First-principles data

Compound & Symmetry & Case & Functional & Remark & Result \\
\hline
O-site N dopant in low-density a-InGaZnO$_{4}$ (5.24 g/cc) & - & O site, original bond lengths 1.82 Å (Ga), 1.90 Å (Zn), 2.11 Å (In) & HISS & a learned potential made the glass; not checked against measurements, and a related check on crystals missed; a single hole may be bound too weakly; one site in one model; includes a lasting rearrangement of the glass & effective correlation energy U 0.97 eV \\
clean Si0.75Ge0.25(001)-2×1 & - & band of the Si-Ge stretch of GeH3 bonded to Si (mixed with the motion of the slab's own bonds; one mode per cell) at the reacting site after the step GeH4(g) → GeH3* + H* (at the two atoms of one dimer (bare Si and bare Si)), cell covering 2.4 square nanometres & GGA-PBEsol & the product may have lower forms & mean length of the stretching bonds 2.376 Å \\
beta-Ga$_{2}$O$_{3}$ & C2/m, monoclinic & Cl-C pair (Cl$_{O}$–C$_{O}$), ground-state structure at each charge state q & r²SCAN & not checked against measurements & relaxation volume (charge -1, Fermi level at the valence band top) 20.3 Å³; relaxation volume (charge -1, Fermi level at the conduction band bottom) 13.1 Å³; slope of the formation energy with tensile biaxial strain in the (001) plane (charge -1, Fermi level at the valence band top) -302 meV/%; slope of the formation energy with tensile strain under uniaxial stress along [100] (charge -1, Fermi level at the valence band top) -87 meV/% \\
surface reaction MoOCl_ads → MoCl_ads + O_ads on single-crystal Mo(110) & - & - & optB88-vdW//rev-vdW-DF2 & this method puts whole depositions too far uphill & reaction energy (each species adsorbed separately) -0.03 eV \\
GaN(10$\bar{1}$0) surface with one OH on every surface Ga atom and one H on every surface N atom & - & etch step *NH + HCl(g) → Cl (on 1 Ga) + *NH-H (HCl splitting its H-Cl bond), computational cell spanning 0.99 nm² in the surface plane & r²SCAN+rVV10 & - & highest occupied level of the slab (before the step, relative to vacuum) -6.52 eV; lowest unoccupied level of the slab (before the step, relative to vacuum) -3.64 eV; highest occupied level of the slab (after the step, with any gaseous product gone, relative to vacuum) -6.86 eV; lowest unoccupied level of the slab (after the step, with any gaseous product gone, relative to vacuum) -3.98 eV \\
amorphous HfO$_{2}$ with no terminating surface groups & - & reaction Hf(NEtMe)4 → Hf(NEtMe)3* + NEtMe* (Hf(NEtMe)4 = tetrakis(ethylmethylamido)hafnium), at a gas pressure of 10 Pa, in a 1.19 nm² simulation cell & transition-state theory on r²SCAN+rVV10 & this method missed its lab check on sticking probabilities; crowded by its periodic images; one patch of a glass that a learned potential made & log10 of the reverse rate constant in s⁻¹ (250 °C) 1.2; log10 of the reaction probability per collision (250 °C) 0.0 \\
Si$_{3}$N$_{4}$ in non-crystalline form & - & one H2 molecule, at the minimum-energy site of one simulation cell, centre 2.46 Å from the closest atom of the guest-free glass, closest contact H···N = 2.21 Å & rev-vdW-DF2 on r²SCAN+rVV10 geometries & not checked against measurements; a learned potential made the glass; for the intact gas, which may also react with the glass & solution energy (from the free gas, negative if bound) 0.21 eV \\
Al$_{2}$O$_{3}$ & R$\bar{3}$c, rhombohedral & corundum-type, isotropic in-plane tensile strain in (0001), zero stress normal to the plane & r²SCAN & not checked against measurements; in r2SCAN an instability sets in before the peak & ideal biaxial strength (first peak of the true stress) 55.4 GPa; engineering biaxial strain at the peak stress 18 %; ratio of the ideal strength to the biaxial modulus 0.091 \\